1. InAl<sub>2</sub>P<sub>2</sub>As (P6<sub>3</sub>mc), (10-10)-oriented surface, 6.9 Å film: DFT (r2SCAN) E<sub>vac</sub> − E<sub>VBM</sub> 5.14 eV
2. HfSeTe (C2/m), 2D sheet, 2 layers: r2SCAN+D3(BJ) E<sub>vac</sub> − E<sub>VBM</sub> 5.05 eV